First-principles data

Task: estimate the GGA-PBEsol result for the Zn₂ZrMg (110) surface (space group P4/mmm, No. 123) (4.4 Å thick).
Answer: surface energy γ 1.27 J/m²

Q: What does optB88-vdW give for the (100) surface of PtSnSe (space group Pca21) (6.3 Å film) (remark: doubtful: it includes the strain energy of another functional's geometry)?
A: The surface energy γ is 1.05 J/m².

Q: What does HISS+SOC give for the VTa₂C₂ (11-20) surface (space group R-3m, No. 166) (4.6 Å thick) (remark: doubtful: it includes the strain energy of another functional's geometry)?
A: The surface energy γ is 3.77 J/m².

Task: estimate the HISS result for the Heusler GaCu₂Sc (110) surface (10.8 Å thick) (remark: doubtful: it includes the strain energy of another functional's geometry).
Answer: surface energy γ 1.59 J/m²

Task: estimate the MS-B86bl result for the (100) surface of Pt2AuGa2 (space group P4/mbm) (11.1 Å film) (remark: doubtful: it includes the strain energy of another functional's geometry).
Answer: surface energy γ 1.33 J/m²

Q: What does HSE give for the Pd₃Pt₅ (110) surface (space group P4/mmm, No. 123) (3.9 Å thick) (remark: doubtful: it includes the strain energy of another functional's geometry)?
A: The surface energy γ is 1.90 J/m².

Task: estimate the r²SCAN result for the ScSbSe (110) surface (space group P4/nmm, No. 129) (8.0 Å thick).
Answer: surface energy γ 0.50 J/m²

Task: estimate the HSE result for the MnCaF₆ (010) surface (space group C2/m, No. 12) (8.6 Å thick).
Answer: surface energy γ 0.60 J/m²

Task: estimate the PET-OMat-S (machine-learned potential) result for the (10-11) surface of Nb4Rh (space group R-3m) (11.4 Å film).
Answer: surface energy γ 2.44 J/m²

Q: What does r²SCAN+D4 give for the Cd₂OSe (110) surface (space group I-42d, No. 122) (3.9 Å thick)?
A: The surface energy γ is 0.50 J/m².

Q: What does SevenNet-0 (machine-learned potential) give for the Al₂Ni₂Sc (100) surface (space group P4/nmm, No. 129) (5.7 Å thick)?
A: The surface energy γ is 1.41 J/m².

Task: estimate the HSE result for the AlZnCu₂Sc₄ (11-20) surface (space group R-3m, No. 166) (9.3 Å thick) (remark: doubtful: it includes the strain energy of another functional's geometry).
Answer: surface energy γ 1.41 J/m²

Q: What does GGA-PBEsol give for the CoFe₂B₂ (101) surface (space group P4/mbm, No. 127) (3.8 Å thick)?
A: The surface energy γ is 3.26 J/m².

Q: What does HSE give for the GaInAg₂Ca₄ (11-20) surface (space group R-3m, No. 166) (7.8 Å thick) (remark: doubtful: it includes the strain energy of another functional's geometry)?
A: The surface energy γ is 0.68 J/m².

Q: What does GGA-PBEsol give for the CuUPO (100) surface (space group P4/nmm, No. 129) (5.6 Å thick)?
A: The surface energy γ is 1.70 J/m².

Task: estimate the r²SCAN result for the Ag₄Lu (110) surface (space group I4/m, No. 87) (9.4 Å thick).
Answer: surface energy γ 1.24 J/m²